First-principles data

| Crystal | Symmetry | Case | Method | Remark | Barrier to splitting gaseous H2S in r2SCAN [eV] | Barrier to splitting adsorbed H2S in r2SCAN [eV] | Transition-state energy for splitting H2S in r2SCAN [eV] |
|---|---|---|---|---|---|---|---|
| YNi4P4 | P4/mmm | (001) surface | DFT (r2SCAN) | on (001), nearest to P | 0.22 | 0.34 | 0.22 |